| Compound | Symmetry | System | measured | Functional | Result |
|---|---|---|---|---|---|
| cubic TiTaRu₂ | Fm3̄m | - | - | SevenNet-0 (machine-learned potential) | lowest optical phonon at the zone centre (negative if imaginary) 69.03 cm⁻¹ |
| orthorhombic WMoSe₆ | Cmmm | - | - | PET-OMAD-S (machine-learned potential) | lowest optical phonon at the zone centre (negative if imaginary) -110.2 cm⁻¹ |
| hcp Rh | P63/mmc | - | - | GFN1-xTB (tight binding) | lowest optical phonon at the zone centre (negative if imaginary) 91.60 cm⁻¹ |
| Ag6O2ClI | P4/mmm | - | - | MACE-MPA-0 (machine-learned potential) | lowest optical phonon at the zone centre (negative if imaginary) 23.40 cm⁻¹ |
| cubic LiLu₄GaS₈ | F4̄3m | - | - | PET-OMat-S (machine-learned potential) | lowest optical phonon at the zone centre (negative if imaginary) 47.75 cm⁻¹ |
| wurtzite GaAs | P6₃mc | +1.2% axial strain in the [0001] direction | - | DFT-PBEsol | lowest optical phonon at the zone centre (negative if imaginary) 58.37 cm⁻¹ |
| trigonal SiGe | P3m1 | +1.2% isotropic strain within the (0001) plane | - | PET-OMAD-S (machine-learned potential) | lowest optical phonon at the zone centre (negative if imaginary) 61.65 cm⁻¹ |
| monoclinic Pt₃PdGe₄ | Pm | - | - | PET-OMAD-S (machine-learned potential) | lowest optical phonon at the zone centre (negative if imaginary) 55.15 cm⁻¹ |
| beta1-NiZn | - | -2.4% biaxial strain parallel to (001), zero out-of-plane strain | - | DFT-PBE | lowest optical phonon at the zone centre (negative if imaginary) 225.0 cm⁻¹ |
| CaCl2-type PtO₂ | - | - | - | DFT (r2SCAN) | lowest optical phonon at the zone centre (negative if imaginary) 175.9 cm⁻¹ |
| trigonal InBN₂ | P3m1 | - | - | PET-OMat-S (machine-learned potential) | lowest optical phonon at the zone centre (negative if imaginary) 170.2 cm⁻¹ |
| wurtzite CdTe | P63mc | +1.5% uniaxial strain along [1-100] | - | DFT-PBE | lowest optical phonon at the zone centre (negative if imaginary) 27.27 cm⁻¹ |
| tetragonal Cs₂ClBr | P4/mmm | +3.6% isotropic strain within the (001) plane | - | DFT-PBEsol | lowest optical phonon at the zone centre (negative if imaginary) 29.32 cm⁻¹ |
| cubic SnSi₇ | P4̄3m | +1% isotropic strain within the (001) plane | - | DFT-PBE | lowest optical phonon at the zone centre (negative if imaginary) 98.82 cm⁻¹ |
| D022 VAl₃ | - | - | - | PET-MAD-S 1.6 (machine-learned potential) | lowest optical phonon at the zone centre (negative if imaginary) 252.0 cm⁻¹ |
| vacancy-ordered double perovskite Cs₂SnBr₆ | - | - | - | DFT (LDA) | lowest optical phonon at the zone centre (negative if imaginary) 36.38 cm⁻¹ |
| rhombohedral LaCuNCl | R3m | - | - | PET-MAD-S 1.6 (machine-learned potential) | lowest optical phonon at the zone centre (negative if imaginary) 91.65 cm⁻¹ |
| NiSi2 | Fm-3m | -4.5% uniaxial strain along [001] | - | DFT-PBE | lowest optical phonon at the zone centre (negative if imaginary) 296.3 cm⁻¹ |
| AlB2-type VB₂ | - | - | - | DFT-PBE | lowest optical phonon at the zone centre (negative if imaginary) 471.1 cm⁻¹ |
| cubic MoOS | F4̄3m | +3.6% shear deformation between [001] and [110] | - | DFT-PBE | lowest optical phonon at the zone centre (negative if imaginary) 229.3 cm⁻¹ |
| AlLaFe2O6 | R3 | - | - | PET-OMat-S (machine-learned potential) | lowest optical phonon at the zone centre (negative if imaginary) 101.3 cm⁻¹ |
| trigonal MgCdZnTe₃ | P3m1 | - | - | PET-OMAD-S (machine-learned potential) | lowest optical phonon at the zone centre (negative if imaginary) 31.80 cm⁻¹ |
| trigonal PbCd₂SSe₂ | P3̄m1 | - | - | DFT-PBE | lowest optical phonon at the zone centre (negative if imaginary) 25.27 cm⁻¹ |
| cubic Nb₃Ag | Pm3̄m | - | - | DFT (r2SCAN) | lowest optical phonon at the zone centre (negative if imaginary) 138.4 cm⁻¹ |
| K2BiSbTe4 | C2/m | - | - | DFT-PBEsol | lowest optical phonon at the zone centre (negative if imaginary) 44.80 cm⁻¹ |
| SrAg2Si2 | I4/mmm | +1% biaxial strain in the (001) plane | - | PET-MAD-S 1.6 (machine-learned potential) | lowest optical phonon at the zone centre (negative if imaginary) 84.60 cm⁻¹ |
| Sb7GaAs8 | Pm | - | - | PET-MAD-S 1.6 (machine-learned potential) | lowest optical phonon at the zone centre (negative if imaginary) 36.24 cm⁻¹ |
| cubic SnSi₃C₄ | P4̄3m | -1% isotropic strain within the (111) plane | - | DFT-PBEsol | lowest optical phonon at the zone centre (negative if imaginary) 217.3 cm⁻¹; mean electronic relative permittivity 7.978; long-wavelength refractive index (mean over directions) 2.825 |
| trigonal AlBNP | P3m1 | +1% isotropic strain within the (0001) plane | - | DFT (LDA) | lowest optical phonon at the zone centre (negative if imaginary) 183.3 cm⁻¹ |
| trigonal AgCuAl | P3m1 | pressurized to 6 GPa | - | PET-OMat-S (machine-learned potential) | lowest optical phonon at the zone centre (negative if imaginary) 70.85 cm⁻¹ |
| Sb₂Te₃ | - | free-standing 2D crystal, +1.6% uniaxial strain along the shortest lattice vector | - | DFT (LDA) | lowest optical phonon at the zone centre (negative if imaginary) 50.39 cm⁻¹ |
| LaPO4 | I41/amd | - | LaPO4 (monazite, P21/c): refractive index = 1.84 (at 589 nm, greatest principal value) | DFT-PBEsol | lowest optical phonon at the zone centre (negative if imaginary) 103.2 cm⁻¹; mean electronic relative permittivity 3.422; long-wavelength refractive index (mean over directions) 1.850; birefringence (extraordinary less ordinary index) 0.117 |